Calculated properties

monoclinic HfO2 (P21/c), Si on Hf's site next to interstitial H, net spin 1 μB at charge 0 and 0 μB at charge -1 by HSE06 + one-dimensional multiphonon theory (remark: one charge is never the lowest (negative U); one vibration describes it poorly; such values missed their lab check badly, and real capture can be far faster) → electron capture cross-section σ_n at room temperature via direct multiphonon emission, defect charge q = 0 before capture 2.8e-16 cm², electron capture cross-section σ_n at 150 K via direct multiphonon emission, defect charge q = 0 before capture 3.8e-16 cm², electron capture cross-section σ_n at 450 K via direct multiphonon emission, defect charge q = 0 before capture 2.6e-16 cm², nonradiative electron capture coefficient at room temperature, direct multiphonon emission, for a center initially in charge state 0 2.6e-09 cm³/s, activation energy of the electron capture cross-section near 300 K, charge state 0 -0.01 eV
MgO(100) (bare), band of the rock of CH3 bonded to Mg and Si (mixed with the rock of CH3 bonded to Si; the higher in wavenumber of 2 such; one mode per cell) at the reacting site after the step SiMe3(NMe2) → SiMe3* + NMe2*, 1.4 nm² per periodic cell by HSE06-D3(BJ) (remark: not checked against measurements; the product may have lower forms) → IR intensity per cell with the field normal to the surface 0.1 km/mol
amorphous-phase InGaZnO4, reaction Zn-O + CH3OH → Zn-OCH3 + H-O of one molecule with one Zn-O bond, min. found across such bonds by r2SCAN on r2SCAN+rVV10 geometries (remark: the same calculation in r2SCAN+rVV10 missed its lab check on reaction energies; a learned potential made the glass; the search is unsure in glasses with a metal; the attacked bond doesn't fully break) → energy of reaction from the separated gas molecule and glass, negative when energetically favored 0.65 eV
β-Si3N4 (P63/m), H_{i}–H_{i} pair, spin-polarized, total moment 0 μB at charge state +2 and 1 μB at charge state +1 by HSE06 (remark: one charge is never the lowest (negative U); the pair isn't bound at some charges) → total mass-weighted distortion ΔQ (+2/+1) 1.95 amu^½ Å, largest atom displacement on changing charge state, +2/+1 1.41 angstrom
TiTaN2 (I41/amd), Be_{i} migration, alloy with an ordered atomic arrangement by optB86b-vdW on r2SCAN geometries (remark: not checked against measurements) → diffusion barrier along [100] 1.65 eV, migration barrier in all three dimensions 1.76 eV, solution energy at the highest saddle point, relative to bulk Be 5.44 eV
a-InGaZnO (In:Ga:Zn = 4:1:1), O atom (bonded to 3 In and 1 Zn; 3.01 Å from the defect) at an O vacancy (charge 0; the missing O was bonded to 3 In; nearest metals In at 1.5 Å, In at 2.3 Å, In at 2.8 Å, In at 3.8 Å and In at 3.9 Å) by HSE06 on r2SCAN geometries (remark: such values missed their lab check; a learned potential made the glass; includes a lasting rearrangement of the glass) → ¹⁷O quadrupole coupling constant (C_Q) 2.24 MHz
H-transfer step from adsorbed CH2C to the Rh(100) surface, CH2C* → CHC* + H* by rev-vdW-DF2 → transition-state C–H bond length for the bond being broken 1.50 angstrom, TS imaginary mode frequency with a frozen slab (absolute value) 829 cm^-1, q_ads(TS), net Bader charge -0.43 e, ZPE correction to the forward barrier -0.15 eV
amorphous In-Ga-Zn oxide (In:Ga:Zn = 1:3:2), Zn atom (bonded to 4 O; 3.92 Å from the defect) at interstitial H (charge -1; as H on metal; nearest metals Ga at 1.8 Å, In at 2.1 Å, Ga at 2.5 Å, Zn at 2.6 Å and Ga at 2.6 Å) by r²SCAN (remark: such values missed their lab check; a learned potential made the glass; usually not the lowest form at this charge) → ⁶⁷Zn quadrupolar coupling constant C_Q 28.0 MHz, η (EFG) 0.19
a-InGaZnO (In:Ga:Zn = 2:3:1), O atom (of a hydroxyl; neighbours In at 2.09 Å (which has 6 O), Ga at 2.15 Å (5 O), In at 2.29 Å (6 O); H at 0.978 Å; 0.98 Å from the defect) at interstitial H (charge +1; as a hydroxyl; nearest metals Ga at 2.5 Å, In at 2.6 Å, Ga at 2.7 Å, In at 2.9 Å and Ga at 2.9 Å), broadened by 1 eV, energy scale aligned to the experimental peak of ZnO by LAK with a full core hole on r2SCAN geometries (remark: such values missed their lab check; a learned potential made the glass) → O K-edge XANES onset energy at σ = 0.25 Mb 533.88 eV, intensity-weighted mean energy of the O K-edge absorption (528–548 eV) 539.40 eV, photon energy of the 1st of 2 absorption maxima at the oxygen K edge 535.5 eV, energy of the 2nd of 2 maxima in the oxygen K-edge X-ray absorption spectrum 538.0 eV
interstitially incorporated Ti in amorphous HfO2, in charge state +4, mean value across supercells by r2SCAN+rVV10 on r2SCAN geometries (remark: not checked against measurements; a learned potential made the glass; a saddle is unconfirmed; a lower path may be missing; may be too low, as a lower state was found) → diffusion barrier for 10 Å of travel starting at the global-minimum site 3.86 eV
single Ir adatom on one-layer WS2 by r2SCAN+rVV10 → minimum adatom–S distance at the TS of the lowest-barrier hop 2.09 angstrom, adatom z coordinate at the saddle point of the easiest hop, with the clean surface's topmost atom at z = 0 1.77 angstrom, QTAIM (Bader) charge at the saddle point of the lowest-barrier hop 0.03 e, Hirshfeld spin moment (absolute value) of the diffusing adatom at the top of the lowest hopping barrier 0.91 μB
Sn-for-Ir substitution at the Σ5 (310)[001] symmetric tilt grain boundary in IrAl of CsCl type, one solute per 0.85 nm² of boundary area by r²SCAN (remark: not checked against measurements) → free-surface minus interface segregation energy per solute atom (Rice-Wang, negative = embrittling), with the most stable site on either fracture surface -2.70 eV, ΔW_sep per unit area with the solute on its preferred fracture surface, at the most stable site -0.51 J/m^2, surface segregation energy from a substitutional site in bulk IrAl, solute at its most stable site on either fracture surface (negative if bound) -5.61 eV
OH-terminated anatase TiO2(001) (4.7 terminal OH nm⁻²), N atom (bonded to 2 C and Si, and to Ti of the surface) of intact adsorbed SiMe2(NMe2)2, θ = 0.78 nm⁻² by PBEsol ΔSCF on r2SCAN+rVV10 geometries (remark: its lab check passed, but had no case like this; the real surface's full reconstruction is left out; at best metastable, as a reacted form is lower) → N 1s binding energy (referenced to the vacuum level of the adsorbate-free surface, calibrated to one measured line) 404.11 eV
cassiterite (SnO2), Ga_{Sn}, direction-averaged, q = +1, n_def = 1e20 cm⁻³, carrier-phonon scattering not included by PBEsol (partly with r2SCAN force constants) + T-matrix and Boltzmann transport (remark: the same calculation in r2SCAN missed its lab check on dopants that give free carriers; the defect's scattering is probably a little low) → relative lowering of the 300 K lattice thermal conductivity 32 %, increase in thermal resistivity at room temperature 13 m K/kW
TiN(001)–amorphous ZrO2–TiN(001) junction with O added at an areal density of 5.2 nm⁻², O atom (bonded to 2 Zr at 1.96 to 2.11 Å with an angle of 120°; 1.4 Å from the defect's centre; 4.3 Å into the amorphous ZrO2 from the electrode's outer plane) at an O vacancy (4.1 Å into the amorphous ZrO2 from the electrode's outer plane) in a stack by PBEsol ΔSCF on r2SCAN geometries (remark: atoms' shifts narrowly missed their lab check; one small model of the interface; includes a wider rearrangement of the stack; atoms move off their sites; a lower structure may be missing; the oxide's binding energies are probably too high) → O 1s XPS peak position in binding energy (E_F = 0, calibrated to one measured peak) 530.27 eV
wurtzite GaN (P63mc), V_{Ga}–Sc_{Ga} pair, charge 0, spin 3/2, about Cs symmetry, nucleus: N with 3 Ga at 1.92 to 1.94 Å, with the most spin, mean of 2 alike by r2SCAN on HSE06 geometries (remark: in a test radical the isotropic part was over 25% off the all-electron value) → ¹⁴N Fermi contact hyperfine constant 19.7 MHz, ¹⁴N anisotropic hyperfine constant b (A∥ = a + 2b) 11.9 MHz
a-InGaZnO (In:Ga:Zn = 1:2:1), Ga atom (neighbours O at 1.84, 1.90 and 1.96 Å; nearest metal Zn at 3.18 Å; 1.79 Å from the defect) with the most spin in its sphere at an O vacancy holding one H (charge 0; as H on metal; the missing O was bonded to 1 In, 1 Ga and 1 Zn; nearest metals Ga at 1.8 Å, Zn at 2.2 Å, In at 2.5 Å, Zn at 3.2 Å and Ga at 3.2 Å) by HSE06 on r2SCAN geometries (remark: not checked against measurements; a learned potential made the glass; this method's Ga and In couplings were 30 to 70% too small in two measured radicals; the isotropic part lacks core polarization; this form is never the stable one in HSE06) → ⁶⁹Ga isotropic HFC constant 2943 MHz, ⁶⁹Ga hyperfine tensor principal component with the smallest absolute value 2879 MHz, ⁶⁹Ga HFC tensor principal value of intermediate magnitude 2880 MHz, principal ⁶⁹Ga HFCC (largest in magnitude) 3069 MHz
MnCl2 (10-14) surface, reaction Mn* + NMe3(g) → Mn(NMe3)* at a top Mn atom (originally bonded to 5 Cl), 1.58 nm² slab cell by rev-vdW-DF2//r2SCAN+rVV10 (remark: not checked against measurements) → reaction energy of the ligand uptake step -1.04 eV
a free-standing (001) film of 6 cation layers cut from monoclinic (P21/c) ZrO2, 2×1 cell, bare, doped with 2 Gd for Zr and 1 O vacancy per 54 Å² cell, dopants in the outermost cation layer by r2SCAN on r2SCAN+rVV10 geometries (remark: the same calculation in r2SCAN+rVV10 missed its lab check; includes the doped film's leaving its phase with the dopants in the middle) → segregation energy relative to the film center (negative if favorable) -0.241 eV per Gd
gas-phase reaction cyclo[CH2CH2CHCHCHCHCHCH] → cyclo[CH2CHCHCHCHCHCHCH] + H by PBE0-D3(BJ) → ΔH_298K of reaction 220.7 kJ/mol, entropy change of the reaction at 298 K and 1 bar 116 J/(mol K)
polar orthorhombic (Pca21) HfO2 with Ba on 3.12% of the cation sites and Ta on 6.25% of the cation sites, stress-free, one quasi-random Hf29Ta2BaO64 cell by r2SCAN+rVV10 → mean net Bader charge of Ta 3.04 e, mean net Bader charge of Hf 2.73 e, mean net Bader charge of Ba 1.54 e, mean net Bader charge of O -1.36 e
Mo (Im-3m), V randomly substituted for Mo, defect-to-lattice-site ratio 6.0:100, frozen ions, orientationally averaged by r2SCAN + Kubo-Greenwood on PBEsol geometries → ρ_0 1.5 μΩ-cm, residual resistivity per unit defect concentration 0.25 μΩ cm per % of sites
P21/c monoclinic Hf0.5Zr0.5O2 with cation-site Y (3.12%) and anion-site F (1.56%), stress-free, Zr16Hf15YO63F SQS supercell, one configuration by r²SCAN (remark: not checked against measurements) → relative energy with respect to the ferroelectric Pca2_1 phase -52.3 meV per formula unit
hydroxylated α-Al2O3(0001) slab carrying 15.3 bridging OH groups per square nanometer of surface, surface O atom (bonded to 2 Al, and to Al of the adsorbate; accepting an H bond from O; level with the adsorbate-free surface's top heavy atom) beside the adsorbed product of the step O-AlMe(OiPr)* + O3 → O-AlMe(OCMe2-OOOH)* (earlier: AlMe2(OiPr) monomer binds at O-H and loses Me as CH4), θ = 0.73 nm⁻² by r2SCAN on r2SCAN+rVV10 geometries (remark: the product may have lower forms) → Bader charge on O in the ground state -1.64 e, q_Bader(O) with the core hole (hole charge included) -0.93 e